Calculated properties

According to HSE06-D3(BJ)//r2SCAN+rVV10, the reaction O-AlCl2* + H2O2 → O-AlCl(OOH)* + HCl (co-reactant's ligand exchange; following O-H* + AlCl3 → O-AlCl2* + HCl; the grafted Al is bonded to one O and one OH of the surface) on α-cristobalite SiO₂(101) surface with 4.9 single silanol groups/nm² (1.63 nm² cell) has a computed gap between the highest occupied and lowest unoccupied levels of the unreacted thin slab (surface states included) of 7.32 eV, a highest occupied level of the slab relative to the vacuum level before the reaction of -9.05 eV, a lowest unoccupied energy level of the starting slab with respect to vacuum of -1.73 eV, a computed transition-state bandgap of the thin slab with surface states included of 6.04 eV, a computed thin-slab band gap including surface states after the reaction and removal of any gaseous product of 7.00 eV and an E_HOMO − E_vac of the slab after the reaction step with any gaseous product removed of -8.41 eV.